Simulation summary

r2SCAN ΔSCF on r2SCAN+rVV10 geometries gives an F atom (in F5Mo; bonded to Mo; one of 2 alike) of reacted MoF6 (split into F5MoO (with O from the slab, on In) and F (on In)) on clean (111) facet of bixbyite-structured In2O3 (at a coverage of 0.56/nm²) (remark: not checked against measurements; other products may be lower; less sure, as electrons probably drifted into a level that the hole pulls down) a F 1s binding energy shift relative to F bonded to Mo in gas-phase MoF6 of -1.97 eV and a F 1s BE shift due to final-state effects, referenced to F bound to Mo in MoF6 vapor of -1.30 eV.
PBEsol ΔSCF on r2SCAN+rVV10 geometries predicts that an F atom (bonded to Si of the surface; F-surface Si 1.61 Å) of reacted XeF2 (split into Xe (with no bond to the surface) and 2 × F (on Si)) on clean p(2×2)-reconstructed Si0.5Ge0.5(100) surface with asymmetric dimers (at a coverage of 0.82/nm²) (remark: not checked against measurements; one random arrangement of the alloy; other products may be lower) has a F 1s binding energy shift relative to F bonded to Xe in gas-phase XeF2 of -1.16 eV.